HISS predicts that O vacancy with added N near the amorphous HfO₂/amorphous InGa₃Zn₂O₈ interface (5.8 Å into the amorphous HfO2 from interface 1) (remark: one site in one model; a metastable level in HSE06; the defect moves or rebonds away from this site; includes a wider rearrangement of the stack; the same calculation in HSE06 missed its lab check) has a transition level above valence band of amorphous InGa3Zn2O8 (+3/+2) of 2.70 eV, a transition level above valence band of amorphous InGa3Zn2O8 (+2/+1) of 3.61 eV and a transition level above valence band of amorphous InGa3Zn2O8 (+1/0) of 2.91 eV.